First-principles data

hexagonal LaBr3 (P63/m), -2.4% biaxial strain in the (0001) plane by DFT-PBEsol => a 7.731 Å, unit cell dimension c 4.561 Å, D<sub>calc</sub> 5.327 g/cc, mean nearest-neighbor separation 3.066 Å, min. Br–1NN distance 3.066 Å, maximum distance from Br to its first-shell neighbors 3.082 Å; vs measured: unstrained LaBr3 (P63/m): a = 7.971, c = 4.522 Å, density = 5.057 g/cm³ (298 K)
Ti2NbN3 (C2/m), -2% biaxial strain in the (001) plane by DFT-PBEsol => a 15.34 Å, lattice constant b 2.950 Å, unit cell dimension c 5.317 Å, D<sub>calc</sub> 6.721 g/cc, mean nearest-neighbor separation 2.094 Å, min. Ti–1NN distance 2.068 Å
Sn<sub>3</sub>CoRbO<sub>8</sub> (No. 8) by PBE+U => a 14.74 Å, lattice constant b 3.185 Å, unit cell dimension c 10.41 Å, angle β between the conventional lattice vectors a and c 134.7 °
Al<sub>4</sub>Ni<sub>2</sub>CoRu (No. 166) by DFT-PBE => a 4.121 Å, unit cell dimension c 20.26 Å, D<sub>calc</sub> 6.444 g/cc, mean nearest-neighbor separation 2.495 Å, min. Ru–1NN distance 2.540 Å, maximum distance from Ru to its first-shell neighbors 2.570 Å
rutile tin(IV) oxide (No. 136), +3% (001) biaxial strain by DFT-PBEsol => a 4.914 Å, unit cell dimension c 3.153 Å, D<sub>calc</sub> 6.575 g/cc, mean nearest-neighbor separation 2.070 Å, min. O–1NN distance 2.070 Å, maximum distance from O to its first-shell neighbors 2.133 Å; vs measured: unstrained SnO2 (rutile, P42/mnm): a = 4.737, c = 3.186 Å (298 K), density = 6.85 g/cm³
molybdenum monocarbide (No. 156) by DFT (LDA) => a 3.505 Å, unit cell dimension c 21.51 Å, D<sub>calc</sub> 7.832 g/cc, mean nearest-neighbor separation 2.027 Å, smallest separation between any molybdenum atom and another atom 2.024 Å; vs measured: MoC (phase not stated): density = 8.88 g/cm³ (X-ray)
Mn<sub>2</sub>OSe (No. 115), -1% (001) biaxial strain by DFT-PBEsol => a 3.614 Å, unit cell dimension c 4.778 Å, D<sub>calc</sub> 5.450 g/cc, mean nearest-neighbor separation 2.073 Å, min. Se–1NN distance 2.468 Å, maximum distance from Se to its first-shell neighbors 2.468 Å
ZrNbCN (P4mm), -3% uniaxial strain along [001] by DFT-PBE => a 3.235 Å, unit cell dimension c 17.63 Å, D<sub>calc</sub> 7.567 g/cc, mean nearest-neighbor separation 2.190 Å, min. Nb–1NN distance 2.158 Å, maximum distance from Nb to its first-shell neighbors 2.288 Å
Ni6GaSi (P4/mmm), +2% uniaxial strain along [110] by DFT (LDA) => a 3.499 Å, unit cell dimension c 6.828 Å, D<sub>calc</sub> 8.938 g/cc, mean nearest-neighbor separation 2.419 Å, min. Ga–1NN distance 2.451 Å, maximum distance from Ga to its first-shell neighbors 2.498 Å
CsCl-type MoTa by DFT-PBE => a 3.230 Å, D<sub>calc</sub> 13.65 g/cc, mean nearest-neighbor separation 2.797 Å, min. Ta–1NN distance 2.797 Å, maximum distance from Ta to its first-shell neighbors 2.797 Å
TiTaC2 (R-3m) by DFT-PBEsol => a 3.099 Å, unit cell dimension c 30.22 Å, D<sub>calc</sub> 10.02 g/cc, mean nearest-neighbor separation 2.181 Å, min. Ta–1NN distance 2.192 Å, maximum distance from Ta to its first-shell neighbors 2.215 Å
Hf<sub>2</sub>LaKO<sub>6</sub> (No. 225) by DFT-PBE => a 8.281 Å, D<sub>calc</sub> 7.380 g/cc, mean nearest-neighbor separation 2.242 Å
Sr<sub>6</sub>CN<sub>2</sub>Te (No. 123) by DFT-PBEsol => a 5.010 Å, unit cell dimension c 10.09 Å, D<sub>calc</sub> 4.548 g/cc, mean nearest-neighbor separation 2.705 Å
AlInSc<sub>2</sub>N<sub>4</sub> (No. 47) by DFT-PBE => a 3.129 Å, lattice constant b 4.511 Å, unit cell dimension c 6.335 Å, D<sub>calc</sub> 5.342 g/cc, mean nearest-neighbor separation 2.171 Å, min. N–1NN distance 2.095 Å
Ni<sub>2</sub>Ir<sub>3</sub>RuSi<sub>3</sub> (No. 156), -3% strain applied along the [0001] axis by DFT (r2SCAN) => a 3.889 Å, unit cell dimension c 9.671 Å, D<sub>calc</sub> 11.53 g/cc, mean nearest-neighbor separation 2.345 Å, min. Si–1NN distance 2.229 Å, maximum distance from Si to its first-shell neighbors 2.667 Å
Ta3Nb4Ru7 (P4mm) by DFT-PBE => a 3.060 Å, unit cell dimension c 24.01 Å, D<sub>calc</sub> 11.98 g/cc, mean nearest-neighbor separation 2.719 Å, min. Ru–1NN distance 2.666 Å, maximum distance from Ru to its first-shell neighbors 3.269 Å